- amorphous InGaZnO4 (cooled at 270 K/ps), O atom (bonded to 2 In and 1 Ga at 1.83 to 2.13 Å), defect-free, quenched sample 1: LAK on r2SCAN geometries (remark: such values missed their lab check; a learned potential made the glass; the sign means little, as η is near 1) ¹⁷O quadrupolar coupling constant C_Q -4.37 MHz